{"compound": "amorphous InGaZnO4", "system": "In atom (bonded to 5 O and 1 H; to 6 O without the defect; 2.15 Å from the defect) at an O vacancy holding one H (charge -1; as H on metal; the missing O was bonded to 3 In and 1 Zn; nearest metals Zn at 1.7 Å, In at 2.0 Å, In at 2.3 Å, In at 2.3 Å and Zn at 3.0 Å)", "method": "r²SCAN", "remark": "such values missed their lab check, which had only other elements; a learned potential made the glass; it may ionize in a larger cell; metals trap two of the electrons, and in HSE06 such forms are almost never as stable as charge +1", "quadrupole coupling C_Q of ¹¹⁵In [MHz]": 219, "field-gradient asymmetry η": 0.79}